Relaxed structures from a DFT study of these cases:
- rock-salt CaO with 8 Sr for Ca in 16 formula units; one quasi-random cell, stress-free
- rock-salt SrO; stress-free

They can include metastable forms, forms that only their symmetry keeps from distorting, and reference structures, such as a clean host or a free molecule. Many lattices were held, and may come from another functional. Learned potentials proposed many of the starting structures, and made any amorphous part.

A crystal, started in the rock salt structure (8 Ca, 16 O and 8 Sr atoms), relaxed in PBEsol with the lattice free:
32
Lattice="4.9459 4.9493 4.9506 4.9554 4.9494 -4.9601 -4.9553 4.9588 -4.9506" pbc="T T T"
O 2.477 5.031 -5.026
Ca 2.513 7.438 -4.951
O 4.952 7.496 -4.954
O 2.545 9.84 -4.954
O -2.48 4.961 -4.948
Sr -0.003 4.962 -4.949
O -0.002 7.44 -4.88
Sr -2.458 4.965 -2.474
Sr 2.453 4.981 -2.453
O 4.953 5.036 -2.48
Ca -0.002 7.439 -2.478
O 2.475 7.437 -2.481
Ca 4.947 7.467 -2.517
O 5.014 9.844 -2.546
Sr 2.468 9.893 -2.475
Sr 4.976 12.357 -2.476
Ca -0.033 2.486 -2.438
O 2.403 2.484 -2.404
O -0.003 4.959 -2.405
O 0.06 7.372 -0.062
Sr 0.001 0.03 -0.018
Ca 2.437 2.521 0.034
Ca 0.022 4.935 0.002
Sr 4.926 4.957 0.021
Ca 2.473 7.401 0
O 4.878 7.435 0.001
Sr 7.423 7.432 -0.035
O 2.409 4.958 0.064
O 2.472 2.548 2.413
Ca 2.473 4.959 2.451
O 4.879 4.954 2.477
O 2.533 7.373 2.477

A crystal, started in the rock salt structure (8 Ca, 16 O and 8 Sr atoms), relaxed in r2SCAN+rVV10 with the lattice free:
32
Lattice="4.9596 4.9636 4.9646 4.9698 4.9636 -4.9749 -4.9697 4.9738 -4.9647" pbc="T T T"
O -2.487 4.977 -4.962
Sr -0.002 4.976 -4.964
O 2.484 5.047 -5.042
Ca 2.52 7.459 -4.966
O 4.966 7.518 -4.969
O 2.554 9.868 -4.968
O -0.003 7.462 -4.893
O 5.029 9.872 -2.555
Sr -2.465 4.98 -2.481
Sr 2.46 4.996 -2.461
O 4.967 5.052 -2.487
Ca -0.003 7.461 -2.484
O 2.482 7.459 -2.488
Ca 4.961 7.488 -2.524
Sr 2.474 9.922 -2.482
Sr 4.989 12.394 -2.483
Ca -0.033 2.493 -2.445
O 2.409 2.491 -2.41
O -0.003 4.974 -2.411
O 0.061 7.392 -0.064
Sr 0.001 0.03 -0.018
Ca 2.444 2.528 0.034
Ca 0.022 4.949 0.002
Sr 4.941 4.972 0.021
Ca 2.479 7.422 -0.001
O 4.89 7.457 0.001
Sr 7.444 7.454 -0.035
O 2.415 4.973 0.065
O 2.479 2.556 2.419
Ca 2.479 4.974 2.458
O 4.892 4.968 2.484
O 2.54 7.394 2.484

A crystal, started in the rock salt structure (8 Ca, 16 O and 8 Sr atoms), relaxed in LDA with the lattice free:
32
Lattice="4.888 4.8919 4.8932 4.8984 4.892 -4.9035 -4.8983 4.9023 -4.8932" pbc="T T T"
O 2.448 4.976 -4.972
O -2.451 4.904 -4.891
Sr -0.002 4.904 -4.892
Ca 2.485 7.352 -4.894
O 4.895 7.411 -4.898
O 2.519 9.723 -4.897
O -0.003 7.355 -4.821
O 4.896 4.982 -2.452
O 2.446 7.352 -2.453
Ca 4.89 7.381 -2.489
O 4.959 9.728 -2.52
Ca -0.033 2.457 -2.409
O 2.372 2.455 -2.373
Sr -2.43 4.908 -2.445
O -0.003 4.902 -2.375
Sr 2.425 4.924 -2.425
Ca -0.002 7.354 -2.449
Sr 2.439 9.779 -2.447
Sr 4.918 12.215 -2.448
O 0.061 7.284 -0.064
Sr 0.002 0.029 -0.018
Ca 2.408 2.493 0.034
Ca 0.022 4.878 0.002
Sr 4.87 4.9 0.02
Ca 2.444 7.315 -0.001
O 4.818 7.349 0.001
Sr 7.336 7.346 -0.035
O 2.379 4.901 0.065
O 2.443 2.521 2.383
Ca 2.443 4.902 2.422
O 4.819 4.896 2.448
O 2.504 7.286 2.448
